Simulation summary

Q: What does PBEsol give for TiW2Mo4Al [R3m] (+2% uniaxial strain along [0001])?
A: The D(E) averaged from about 0.4 eV below to about 0.4 eV above EF is 0.839 states/eV per atom, the total energy per atom referenced to zero strain is 4.677 meV/atom and the axial stress under uniaxial loading (tensile positive) is 4.988 GPa.

Q: What does r2SCAN+SOC give for Zr4Ta2SiC4 [No. 12] (at a pressure of 2 GPa)?
A: The D(E) averaged from about 0.4 eV below to about 0.4 eV above EF is 0.313 states/eV per atom.

Task: estimate the WC result for Pb4Zn3Te7 [No. 160].
Answer: D(E) averaged from about 0.4 eV below to about 0.4 eV above EF 0.176 states/eV per atom

Task: estimate the r2SCAN result for YNiAl3 [Pnma] (+1.5% uniaxial strain along [010]).
Answer: D(E) averaged from about 0.4 eV below to about 0.4 eV above EF 0.419 states/eV per atom, total energy per atom referenced to zero strain 2.089 meV/atom and axial stress under uniaxial loading (tensile positive) 2.524 GPa

Q: What does mBEEF give for ScAg2O4 [No. 88] (remark: doubtful: the average over energy may be far from the value at the Fermi level itself, and can even change the other way)?
A: The D(E) averaged from about 0.4 eV below to about 0.4 eV above EF is 0.513 states/eV per atom.

Task: estimate the PBEsol result for Ni6PtPd [No. 8].
Answer: D(E) averaged from about 0.4 eV below to about 0.4 eV above EF 1.490 states/eV per atom, DOS spin polarization near EF -57.05 % and maximum atom-resolved spin moment 0.718 μB

Task: estimate the rev-vdW-DF2 result for ZrTa7C4 [No. 6].
Answer: D(E) averaged from about 0.4 eV below to about 0.4 eV above EF 0.500 states/eV per atom

Task: estimate the LDA result for Fe2BC3 [No. 42].
Answer: D(E) averaged from about 0.4 eV below to about 0.4 eV above EF 0.562 states/eV per atom, DOS spin polarization near EF -21.58 % and maximum atom-resolved spin moment 1.899 μB

Task: estimate the LDA result for W2TiMoTe8 [No. 156] (uniaxial strain ∥ [1-100]: +1.6%).
Answer: D(E) averaged from about 0.4 eV below to about 0.4 eV above EF 0.281 states/eV per atom

Task: estimate the HSE06 result for Lu5HfN6 [No. 12].
Answer: D(E) averaged from about 0.4 eV below to about 0.4 eV above EF 0.097 states/eV per atom

Q: What does PBEsol give for Ta7Co6 [No. 166] (under biaxial strain of +1% in the (0001) plane)?
A: The D(E) averaged from about 0.4 eV below to about 0.4 eV above EF is 1.027 states/eV per atom, the total energy per atom referenced to zero strain is 3.685 meV/atom and the average in-plane stress (tensile positive) is 4.337 GPa.

Q: What does r2SCAN+rVV10 give for Zr7W6O30 [No. 143]?
A: The D(E) averaged from about 0.4 eV below to about 0.4 eV above EF is 0.197 states/eV per atom.

Task: estimate the r2SCAN result for Mn3Se4 [No. 227] (at the lattice parameters of Ni3Se4).
Answer: D(E) averaged from about 0.4 eV below to about 0.4 eV above EF 0.641 states/eV per atom, DOS spin polarization near EF 4.06 %, C11 23.42 GPa, C12 63.92 GPa, C44 10.80 GPa and maximum atom-resolved spin moment 3.828 μB

Task: estimate the PBEsol result for NbMoSiC3 [P3m1] (P3m1 order with 43% unlike pairs) (remark: doubtful: a label or description may not fit the structure that was computed).
Answer: D(E) averaged from about 0.4 eV below to about 0.4 eV above EF 0.549 states/eV per atom and total energy with respect to the P3m1 configuration with 14% unlike-atom pairs 17.43 meV/atom

Q: What does r2SCAN+SOC give for Mg2Sc2Pd3Pt9 [No. 42]?
A: The D(E) averaged from about 0.4 eV below to about 0.4 eV above EF is 0.750 states/eV per atom.

Task: estimate the PBEsol result for Ba2SrAu3In9 [Fmm2].
Answer: D(E) averaged from about 0.4 eV below to about 0.4 eV above EF 0.414 states/eV per atom

Task: estimate the r2SCAN result for LaCo2Ge2 [No. 139].
Answer: D(E) averaged from about 0.4 eV below to about 0.4 eV above EF 0.736 states/eV per atom

Q: What does r2SCAN give for Nb4Al2BC [No. 149] (at the lattice parameters of Nb4Ga2BC)?
A: The D(E) averaged from about 0.4 eV below to about 0.4 eV above EF is 0.354 states/eV per atom.

Task: estimate the r2SCAN result for IrCoNi2Al4 [No. 25].
Answer: D(E) averaged from about 0.4 eV below to about 0.4 eV above EF 0.450 states/eV per atom

Task: estimate the HSE12s result for Ti3C2O [No. 12].
Answer: D(E) averaged from about 0.4 eV below to about 0.4 eV above EF 0.257 states/eV per atom

Task: estimate the r2SCAN+rVV10 result for IrCo6Ti5 [No. 65].
Answer: D(E) averaged from about 0.4 eV below to about 0.4 eV above EF 0.831 states/eV per atom

Task: estimate the r2SCAN+D3(BJ)-ATM result for Ti8AgPdZn2 [No. 139] (uniaxial strain ∥ [001]: -1%).
Answer: D(E) averaged from about 0.4 eV below to about 0.4 eV above EF 0.652 states/eV per atom, total energy per atom referenced to zero strain 0.314 meV/atom and axial stress under uniaxial loading (tensile positive) -0.574 GPa

Task: estimate the r2SCAN result for Mo3GaC2 [No. 194].
Answer: D(E) averaged from about 0.4 eV below to about 0.4 eV above EF 0.651 states/eV per atom, G_VRH 110.0 GPa, polycrystalline Young's modulus (Hill) 285.2 GPa, C11 376.8 GPa, C12 167.0 GPa and C13 163.3 GPa

Q: What does LDA give for FePt4PdAs [No. 123] (at the lattice parameters of FePt4PdP)?
A: The D(E) averaged from about 0.4 eV below to about 0.4 eV above EF is 0.539 states/eV per atom and the maximum atom-resolved spin moment is 3.326 μB.